{"formula": "Fe2La2O3S2", "sg": "I4/mmm", "case": "spins alternating (101) planes", "xc": "HSE06", "magnetic moment per atom [μB/atom]": 0.00}
{"formula": "Ca2PtO4", "sg": "Cmmm", "case": "at 6 GPa", "xc": "r²SCAN", "remark": "doubtful", "directionally averaged hole effective mass (harmonic mean) [m_e]": 1.678}
{"formula": "Ga4InAuSe8", "sg": "P-42m", "xc": "PET-OMAD-S (machine-learned potential)", "remark": "without LO-TO splitting", "top zone-centre optical mode [cm⁻¹]": 272}
{"formula": "Pt4ScCa3", "sg": "P4/mmm", "xc": "SevenNet-0 (machine-learned potential)", "elastic stiffness constant C44 [GPa]": 24.28, "Hill-averaged Poisson ratio": 0.387, "longitudinal sound speed in the polycrystalline material [km s⁻¹]": 3.161, "shear sound speed (polycrystalline) [km s⁻¹]": 1.357, "Debye temperature from elastic constants [K]": 166.4}
{"formula": "SnTaHfSe6", "sg": "Cm", "case": "at 3 GPa", "xc": "r2SCAN+D3(BJ)", "density of states within about 0.2 eV of the Fermi energy [states/eV per atom]": 0.221}
{"formula": "Cd6BeS7", "sg": "R3m", "xc": "PBEsol", "directionally averaged hole effective mass (harmonic mean) [m_e]": 0.404}
{"formula": "C13H10N4O5", "sg": "C2", "case": "+3% biaxial strain in the (010) plane, other dimensions held", "xc": "rVV10", "ΔE vs. the undeformed cell [meV/atom]": 2.007, "⟨σ∥⟩ (tension positive) [GPa]": 0.963}
{"formula": "BaSrHg2Sb2", "sg": "P-3m1", "xc": "PBEsol", "ΔEf [eV/atom]": -0.69}